Calculated properties

rhombohedral magnesium tin ruthenium oxide Mg16Sn15RuO48 [R3] by r2SCANh => calculated Eg 1.90 eV
monoclinic cesium actinium fluoride Cs3AcF6 [P2_1/c] by r2SCAN => calculated Eg 6.35 eV
cubic intermetallic Zr7Pd16TlGa8 [Fm-3m] by r2SCAN => calculated Eg 0.00 eV
Hf3ZrO8 [P1] by HSE06 => calculated Eg 5.78 eV
In24VAs7O56 [C2] by HSE06 => calculated Eg 2.69 eV
orthorhombic AgSbSe [Pnma] by HSE06 with spin-orbit coupling => calculated Eg 0.48 eV
triclinic CuC3H6S3I [P-1] by DD-r2SCANH with spin-orbit coupling => calculated Eg 2.96 eV
rhombohedral AlZnSbTe [R3m] by HSE06 => calculated Eg 2.05 eV
melilite-type Be2Tm2GeO7 by HSE06 (remark: 4f levels left out) => calculated Eg 6.27 eV
trigonal lithium cadmium tungsten oxide Li2Cd2W2O9 [P-3c1] by HSE06 => calculated Eg 3.93 eV
trigonal calcium palladium zinc phosphide Ca3Pd2Zn2P4 [P-3m1] by r2SCAN => calculated Eg 0.00 eV
rhombohedral yttrium bismuth molybdenum oxide Y15Bi16MoO48 [R3] by HSE06 => calculated Eg 2.25 eV
orthorhombic scandium telluride Sc2Te [Pnma] by HSE06 => calculated Eg 0.00 eV
monoclinic GeNbTe6 [Pm] by r2SCAN+rVV10 => calculated Eg 0.00 eV
beta-HgO2 by HSE06 => calculated Eg 2.21 eV
trigonal intermetallic TiTcGa [P-3m1] by r2SCAN => calculated Eg 0.00 eV
triclinic scandium indium zirconium sulfide Sc15In16ZrS48 [P1] by HSE06+D3 => calculated Eg 0.79 eV
rhombohedral cesium bismuth telluride CsBiTe2 [R-3m] by HSE06 => calculated Eg 1.53 eV
tetragonal Mg5TeSe4 [I-4m2] by HSE06 => calculated Eg 2.78 eV
monoclinic SnSi2O6 [C2/c] by HSE06 => calculated Eg 5.24 eV
monoclinic CdCu2SiSe3S [Cm] by HSE06 => calculated Eg 1.68 eV
cubic Sr4LiB3N6 [Im-3m] by HSE06 => calculated Eg 3.21 eV
orthorhombic Cd4SeS3 [Pmn2_1] by r2SCAN+rVV10 => calculated Eg 1.46 eV
rhombohedral Ti16GaAuZn14O48 [R3] by HSEsol => calculated Eg 3.41 eV
monoclinic RuIn8Si7O28 [Cm] by B3LYP => calculated Eg 2.58 eV
tetragonal magnesium indium nitride Mg6In2N [P4/mmm] by r2SCAN => calculated Eg 0.00 eV
orthorhombic bismuth tungsten oxide BiWO4 [Cmcm] by r2SCAN => calculated Eg 0.00 eV
orthorhombic lithium tantalum nitride LiTa2N3 [Immm] by r2SCAN => calculated Eg 0.00 eV
cubic N8H32TiTe3Br24 [Pm-3m] by HSE06+D3 => calculated Eg 2.22 eV
tetragonal magnesium iridium gallium boride Mg2Ir5GaB2 [P4/mbm] by r2SCAN => calculated Eg 0.00 eV
orthorhombic terbium gallium oxide Tb3GaO6 [Cmc2_1] by DD-r2SCANH (remark: 4f levels left out) => calculated Eg 6.47 eV
tetragonal barium manganese zirconium oxide Ba16MnZr7O32 [P4/mmm] by r2SCAN0 => calculated Eg 3.91 eV